compound  space group  system  functional  remark  result
MgAl10O16 (magnesium aluminum oxide)  #160  -  r2SCAN  -  largest linear electro-optic coefficient 0.14 pm/V; maximum electro-optic figure of merit n³r 0.73 pm/V; maximum n³r/ε with ε along the applied field 0.09 pm/V
MgCo2SbO6  #146  -  r²SCAN+U  -  mass-specific isochoric heat capacity at 298 K 0.504 J/g·K
ZnMn2Te4 (zinc manganese telluride)  #227  -  PBEsol  -  EPC constant λ for minority-spin electrons 0.25; minority-spin transport electron-phonon coupling constant 0.28
Sr4SnO6 (strontium tin oxide)  #167  p-type conduction  r²SCAN + SOC  The holes are so heavy that they may hop rather than move in bands, which the calculation assumes  Seebeck coefficient α for a doping density of 1e+18/cm³ at 600 K 854 μV/K; Seebeck coefficient α for a doping density of 1e+19/cm³ at 600 K 656 μV/K; Seebeck coefficient α for a doping density of 1e+20/cm³ at 600 K 457 μV/K; Seebeck coefficient α for a doping density of 1e+21/cm³ at 600 K 258 μV/K
BaRu2O6  P-31m  -  r2SCAN  -  mean linear expansion coefficient α at 1000 K 5.6 ×10⁻⁶ K⁻¹; mean linear expansion coefficient α at 1300 K 5.6 ×10⁻⁶ K⁻¹
SiP2O7  P21/c  at 300 K  r2SCAN  -  50% quantile of the κ_L-weighted phonon frequency distribution 112 1/cm; 90% quantile of the κ_L-weighted phonon frequency distribution 291 1/cm
cubic double perovskite strontium aluminum niobate  -  -  r2SCAN  -  mean atomic volume 12 Å^3/atom
K4Cu2SbAs  #38  -  r²SCAN+rVV10  -  mean onsite force constant of the potassium atoms 27 N/m; mean onsite force constant of the copper atoms 80 N/m; mean onsite force constant of the antimony atoms 96 N/m; mean onsite force constant of the arsenic atoms 105 N/m
BaCaZnTe3  Cmcm  holes  HSE06 + SOC  -  max. power factor/τ (T = 300 K) 4.9 ×10¹⁰ W/(m K² s); max. power factor/τ (T = 600 K) 14 ×10¹⁰ W/(m K² s); max. power factor/τ (T = 900 K) 24 ×10¹⁰ W/(m K² s)
intermetallic MnFeAl2  #123  Al 2p3/2 core electrons  HSE06  -  core-level binding energy referenced to the Fermi level 72.20 eV
CrWF6 (chromium tungsten fluoride)  #148  -  r²SCAN+U  -  calculated smallest valence-to-conduction band separation at the same k-point 3.39 eV; calculated fundamental gap including spin–orbit effects 2.22 eV
Bi2MgHfO6 (bismuth magnesium hafnium oxide)  #146  electrons as charge carriers  r²SCAN + SOC  -  Seebeck coefficient α for a doping density of 1e+18/cm³ at 600 K -647 μV/K; Seebeck coefficient α for a doping density of 1e+19/cm³ at 600 K -449 μV/K; Seebeck coefficient α for a doping density of 1e+20/cm³ at 600 K -256 μV/K; Seebeck coefficient α for a doping density of 1e+21/cm³ at 600 K -92 μV/K